Compound, Space group, System, Theory, Remark, Result
Zn3O(SO4)2, "Cmcm, no. 63", -, DFT (r2SCAN), -, "hole effective mass along c 1.7 m_e; a-axis hole effective mass 2.3 m_e; m*h,b 6.0 m_e"
Ca-Pd-Sn compound CaPd2Sn, "P63/mmc, no. 194", -, DFT (r2SCAN), -, Vzz at the Ca nucleus -2.19 ×10²¹ V/m²; asymmetry parameter of the electric field gradient at Ca 0.00; abs(CQ) for Ca 2.16 MHz; max. NQR freq. (Ca) 0.464 MHz; Vzz at the Pd nucleus 3.48 ×10²¹ V/m²; asymmetry parameter of the electric field gradient at Pd 0.00
Zr-Zn-In compound Zr4Zn2In5, "P2/m, no. 10", -, DFT (r2SCAN), -, bare plasma frequency ωpl 2.14 eV; root mean square (RMS) electron velocity on the Fermi surface 3.59 ×10⁵ m/s; product of resistivity and mean free path 42.3 ×10⁻¹⁶ Ω m²; minimum plasma energy ħω_p 1.57 eV; largest principal plasma frequency 2.65 eV; ρλ along the most favorable axis 28.4 ×10⁻¹⁶ Ω m²
Y2SbS, "R-3m, no. 166", -, r2SCAN+rVV10, -, cell volume per atom 25 A^3/atom
LaY3Co, C2/m, -, DFT (r2SCAN), -, magnetic polarization J 0.057 T; spin polarisation at the Fermi level 3 %
Ba3Cu2O4F2, I4/mmm, -, DFT (r2SCAN), -, effective mass of holes in the a–b plane 0.34 m_e
NbTeSe, R3m, -, r2SCAN+rVV10, -, Nb-4d N(EF) per eV per Nb atom 0.84; Te-5s N(EF) per eV per Te atom 0.009; Te-5p N(EF) per eV per Te atom 0.073; Se-4p N(EF) per eV per Se atom 0.20
ordered Hf0.5Zr0.5Si, "Pmc21, no. 26", -, DFT (r2SCAN), -, density of states at the Fermi energy 0.21 per eV per atom
Co2NiGe, P4/mmm, -, DFT (r2SCAN), -, imaginary part of the interband dielectric function at 3 eV 15; imaginary part of the interband dielectric function at 5 eV 8.2
Er4Ni2InGe4 (erbium nickel indium germanide), "C2/m, no. 12", -, DFT (r2SCAN), "metallic, and in good metals electrons carry most of the heat", electronic thermal conductivity κe at room temperature estimated using the Wiedemann-Franz law 16 W/m-K; B/G 1.57; speed of sound (longitudinal) 4.44 km/s; S-wave velocity VS 2.60 km/s; average sound speed v_avg 2.89 km/s; TD 321 K; κ_min 0.75 W/m-K
K2Na2ThO4 (potassium sodium thorium oxide), "C2/m, no. 12", -, DFT (r2SCAN), -, oxygen 2p occupation number per atom 5.0; mean energy of the filled oxygen 2p states measured from the valence band edge -1.11 eV
Mg-Ag-In compound MgAg12In3, "P4/mmm, no. 123", -, DFT (r2SCAN), -, Ag-4d N(EF) per eV per Ag atom 0.044; In-5s N(EF) per eV per In atom 0.10; In-5p N(EF) per eV per In atom 0.58
Cs3BiU2S9 (cesium bismuth uranium sulfide), "P-3m1, no. 164", -, r2SCAN + SOC, -, VB spin splitting 0.00 meV; linear spin-splitting coefficient for holes 0.00 eV Å; magnitude of the conduction-band spin splitting 0.00 meV; CB spin-splitting coefficient α 0.00 eV Å
Ir4SiP, "P4/mmm, no. 123", -, DFT (r2SCAN), "metallic, and in good metals electrons carry most of the heat", electronic thermal conductivity κe at room temperature estimated using the Wiedemann-Franz law 110 W/m-K; B/G 3.51; speed of sound (longitudinal) 5.01 km/s; S-wave velocity VS 2.28 km/s; average sound speed v_avg 2.57 km/s; TD 314 K; κ_min 0.90 W/m-K
Rb3Sr2PaTe6 (rubidium strontium protactinium telluride), "C2/m, no. 12", -, r2SCAN+rVV10, -, E(VB) − E(VB−1) 0.00 eV
YAgMgF6 (yttrium silver magnesium fluoride), "P42nm, no. 102", -, hybrid DFT (HSE06), -, calculated band gap 4.9 eV
V-Ag-Au compound VAgAu2, "P4/mmm, no. 123", -, DFT (r2SCAN), -, "vanadium 3d occupation number per atom 3.9; vanadium 3d band centre (filled states only, Fermi level at zero) -1.54 eV; silver 4d occupation number per atom 9.9; silver 4d band centre (filled states only, Fermi level at zero) -4.57 eV; gold 5d occupation number per atom 9.7; gold 5d band centre (filled states only, Fermi level at zero) -4.85 eV"
La2GeTe, "Pmmn, no. 59", -, r2SCAN+rVV10, -, nearest-neighbour La–Ge distance 3.03 Å; nearest-neighbour La–Te distance 3.20 Å
Y-Au-Zn compound YAuZn, "Pnma, no. 62", -, DFT (r2SCAN), -, Bader partial charge averaged over Y sites 1.75 e; Bader partial charge averaged over Au sites -1.63 e; Bader partial charge averaged over Zn sites -0.11 e
Mg-Au-Bi compound Mg4AuBi, "P4/mmm, no. 123", -, DFT (r2SCAN), -, average Bader volume per Mg atom 8.2 Å^3; average Bader volume per Au atom 55.9 Å^3; average Bader volume per Bi atom 58.1 Å^3
C9H11N3O4, "P21, no. 4", -, r2SCAN+rVV10, -, conduction-band effective mass 7.50 m_e
LaHfNbN3 (lanthanum hafnium niobium nitride), "P21/m, no. 11", -, DFT (r2SCAN), -, shear elastic modulus 119 GPa; modulus of elasticity 303 GPa; ν 0.27; theoretical density 9.44 g/cc; bulk modulus under hydrostatic loading 221 GPa; universal elastic anisotropy index 0.29
Pb2Hg4O(NO3)6, "Fd-3m, no. 227", -, hybrid DFT (HSE06), -, calculated band gap 3.5 eV
Eu-Rh-Al compound Eu3Rh4Al12, "P63/mmc, no. 194", -, DFT (r2SCAN), -, Eu-5d N(EF) per eV per Eu atom 0.49; Eu-4f N(EF) per eV per Eu atom 1.49; Rh-4d N(EF) per eV per Rh atom 0.27; Al-3p N(EF) per eV per Al atom 0.20
C18H16CoN6O2S2, P-1, -, r2SCAN+rVV10, -, nitrogen 2p occupation number per atom 3.3; mean energy of the filled nitrogen 2p states measured from the valence band edge -4.95 eV; hydrogen 1s occupation number per atom 0.6; mean energy of the filled hydrogen 1s states measured from the valence band edge -6.46 eV; sulfur 3p occupation number per atom 4.3; mean energy of the filled sulfur 3p states measured from the valence band edge -2.29 eV
orthorhombic SiS2, "Ibam, no. 72", -, r2SCAN+rVV10 shifted to the HSE06 gap, -, n∞ 2.07; ε∞ 4.30; refractive index at a wavelength of 589 nm 2.13; static electronic birefringence 0.198; refractive-index anisotropy at 589 nm 0.215; Vd 27
LaCo, R-3m, -, r2SCAN+rVV10, -, local magnetic moment on La 0.07 μB; local magnetic moment on Co 1.72 μB
LiAg(BF4)2, "P-3m1, no. 164", -, DFT (r2SCAN), -, formation energy per atom -2.8 eV atom⁻¹
LaSiBi, Cmcm, -, r2SCAN+rVV10, -, Vzz at the La nucleus 4.70 ×10²¹ V/m²; asymmetry parameter of the electric field gradient at La 0.06; abs(CQ) for La 23.4 MHz; max. NQR freq. (La) 5.02 MHz; Vzz at the Si nucleus -2.39 ×10²¹ V/m²; asymmetry parameter of the electric field gradient at Si 0.73
Nb12WSn3, Pmmm, 119Sn Mössbauer spectrum, DFT (r2SCAN), -, average isomer shift relative to CaSnO3 or SnO2 1.42 mm/s
BN, P63/mmc, -, r2SCAN + SOC, -, VB spin splitting 0.00 meV; linear spin-splitting coefficient for holes 0.00 eV Å; magnitude of the conduction-band spin splitting 0.00 meV; CB spin-splitting coefficient α 0.00 eV Å
Rb2MgPu2Se6, C2/m, -, r2SCAN+rVV10, -, electron effective mass along the b axis 8.8 m_e; electron effective mass along the a axis 11 m_e